TiTa2W2Mo4 [No. 12], (001)-oriented surface, d_slab = 13.4 Å by DFT-r2SCAN => E_vac − E_F 4.67 eV
SrNi2Zn3 [No. 191] by DFT-r2SCAN => bulk modulus 89 GPa